First-principles data

hexagonal BaF₂ by HSE06 (remark: doubtful: it includes the strain energy of another functional's geometry) -> energy difference ΔE with respect to the fluorite structure 136.4 meV per atom